Calculated properties

PET-OMat-S (machine-learned potential) gives Ni_{Al} (next to 9 Al and 5 Ru) in Ru₂Al₃ (space group I4/mmm, tetragonal) (1 of 27 replaced) a ΔE_sub of 1.73 eV. r2SCAN+SOC predicts that W_{Zr} in HfZr₂TiSi₈ (space group Amm2, orthorhombic) (1 of 8 replaced) (remark: doubtful: it includes the strain energy of another functional's geometry) has a ΔE_sub of 2.85 eV. r2SCAN+SOC predicts that Al_{Si} (next to 4 Hf, 4 Nb and 1 Zr) in HfZrNb₂Si₂ (space group I4mm, tetragonal) (1 of 10 replaced) has a ΔE_sub of 1.41 eV. DFT-r2SCAN gives Ni_{In} in rock-salt InP (space group Fm-3m, cubic) (1 of 16 replaced) a ΔE_sub of 0.48 eV. DFT-HSE06 predicts that Sn_{Si} (site 2 of 5) in Ge₉Si₅ (space group Cm, monoclinic) (1 of 15 replaced) (remark: doubtful: it includes the strain energy of another functional's geometry) has a ΔE_sub of 0.30 eV. DFT-r2SCAN predicts that Ag_{Pd} (4-fold site) in Y₂Pd₃ZnSi₄ (space group P-4m2, tetragonal) (1 of 12 replaced) has a ΔE_sub of 1.48 eV. optB88-vdW gives Sn_{In} in Bi₃InSe₆ (space group Cmc2₁, orthorhombic) (1 of 4 replaced) (remark: doubtful: it includes the strain energy of another functional's geometry) a ΔE_sub of 0.73 eV. vdW-DF-cx predicts that Br_{S} in CdI2-type SiS₂ (space group P-3m1, trigonal) (1 of 36 replaced) (remark: doubtful: it includes the strain energy of another functional's geometry) has a ΔE_sub of 0.46 eV. DFT-PBEsol gives W_{Sn} in IrSn₂ (space group Fm-3m, cubic) (1 of 16 replaced) (remark: doubtful) a ΔE_sub of 0.69 eV. PET-OMAD-S (machine-learned potential) gives Al_{Ga} in Au₅AgGa (space group P4/mmm, tetragonal) (1 of 4 replaced) a ΔE_sub of -0.57 eV. DFT-r2SCAN gives Si_{Ga} (8-fold site) in MgCo₄Ga₃ (space group R-3m, rhombohedral) (1 of 12 replaced) a ΔE_sub of -0.72 eV. DFT-r2SCAN gives P_{Se} in Sc₅Se₄ (space group I4/m, tetragonal) (1 of 12 replaced) a ΔE_sub of 0.17 eV. MACE-MPA-0 (machine-learned potential) gives Ti substituting for Co in C15 TaCo2 (space group Fd-3m) (1 in 16) a ΔE_sub of -0.17 eV. DFT-r2SCAN predicts that In substituting for Mo in MoP2 (space group Cmc21) (1 in 12) has a ΔE_sub of 4.35 eV. WC predicts that Na_{Sr} (next to 12 Al and 4 Sr) in Sr₃CaAl₈ (space group P3m1, trigonal) (1 of 9 replaced) (remark: doubtful: it includes the strain energy of another functional's geometry) has a ΔE_sub of 0.90 eV. optPBE-vdW predicts that S_{P} in InGaPSb (space group P3m1, trigonal) (1 of 9 replaced) (remark: doubtful) has a ΔE_sub of -0.33 eV. DFT-r2SCAN gives P_{N} (site 2 of 3) in In₂Ga₃N₅ (space group I-4m2, tetragonal) (1 of 25 replaced) a ΔE_sub of 1.31 eV. DFT-PBEsol gives Cu_{Ta} in double perovskite Sr₂AlTaO₆ (1 of 4 replaced) a ΔE_sub of 11.93 eV. DFT-PBEsol predicts that Ga_{Si} (6-fold site) in BaAu₆Si₈ (space group R-3, rhombohedral) (1 of 16 replaced) has a ΔE_sub of 0.18 eV. vdW-DF-cx predicts that Pt_{Zn} in LiNbO3-type ZnTiO₃ (space group R3c, rhombohedral) (1 of 8 replaced) (remark: doubtful: it includes the strain energy of another functional's geometry) has a ΔE_sub of 4.15 eV. DFT-PBEsol gives Hg substituting for In in In2S2Se (space group C2/c) (1 in 12) a ΔE_sub of 2.06 eV. vdW-DF3-opt1 gives Pb_{Nb} (site 2 of 2) in alpha-Nb₂C (space group Pnma, orthorhombic) (1 of 16 replaced) (remark: doubtful: it includes the strain energy of another functional's geometry) a ΔE_sub of 4.13 eV. r2SCAN+rVV10 predicts that Mg_{Ni} in ε-Ni₃N (1 of 18 replaced) (remark: doubtful: it includes the strain energy of another functional's geometry) has a ΔE_sub of -0.54 eV. r2SCAN+rVV10 predicts that S_{Te} in Y₂BiTe (space group R-3m, rhombohedral) (1 of 7 replaced) has a ΔE_sub of -1.05 eV. r2SCAN+rVV10 predicts that Sc substituting for Zr in ZrIr2Pd (space group P4/mmm) (1 in 8) has a ΔE_sub of 0.27 eV. PET-OMat-S (machine-learned potential) gives Mo_{Nb} in Nb₂Cr₃Fe (space group R-3m, rhombohedral) (1 of 8 replaced) a ΔE_sub of 0.42 eV. DFT-HSE06 gives Ga_{Zn} in Hg₃Zn₂Te₅ (space group Cm, monoclinic) (1 of 6 replaced) (remark: doubtful) a ΔE_sub of 1.21 eV. DFT-r2SCAN predicts that C substituting for N in V3Ga2N (space group P4132) (1 in 4) has a ΔE_sub of 1.21 eV. PET-OMat-S (machine-learned potential) predicts that Ge_{Al} in HfRh₄Zn₂Al (space group P4/mmm, tetragonal) (1 of 4 replaced) has a ΔE_sub of 0.83 eV. DFT-r2SCAN predicts that Ag_{Hf} in HfSi₂ (space group C2/c, monoclinic) (1 of 10 replaced) has a ΔE_sub of 4.16 eV. r2SCAN+rVV10 gives Si_{B} in Be₂H₄BNO₃F₂ (space group R3, rhombohedral) (1 of 4 replaced) a ΔE_sub of 2.10 eV. r2SCAN+rVV10 gives Si substituting for Al (site 2 of 2) in Ga2Al2As3Sb (space group P3m1) (1 in 8) a ΔE_sub of 1.94 eV.